DFT (r2SCAN) predicts that cleavage on the (211) plane of cubic Nb [Im3̄m] (cleaved between atomic layers spaced 1.35 Å apart) (remark: r2SCAN probably overstates the clean faces' magnetism) has a decohesion stress at 0.15 Å opening without atomic relaxation of 10.1 GPa, a decohesion stress at 0.3 Å opening without atomic relaxation of 18.1 GPa, a decohesion stress at 0.45 Å opening without atomic relaxation of 23.5 GPa, a decohesion stress at 0.6 Å opening without atomic relaxation of 26.5 GPa, a decohesion stress at 0.8 Å opening without atomic relaxation of 27.6 GPa and a decohesion stress at 1.05 Å opening without atomic relaxation of 26.0 GPa.
DFT (r2SCAN) predicts that cleavage on the (111) plane of cubic PbSe [Fm3̄m] (cleaved between atomic layers 1.78 Å apart, one surface Se-terminated and the other Pb-terminated) has a decohesion stress at 0.15 Å opening without atomic relaxation of 4.20 GPa, a decohesion stress at 0.3 Å opening without atomic relaxation of 7.58 GPa, a decohesion stress at 0.45 Å opening without atomic relaxation of 10.1 GPa, a decohesion stress at 0.6 Å opening without atomic relaxation of 11.9 GPa, a decohesion stress at 0.8 Å opening without atomic relaxation of 13.1 GPa and a decohesion stress at 0.96 Å opening without atomic relaxation of 13.4 GPa.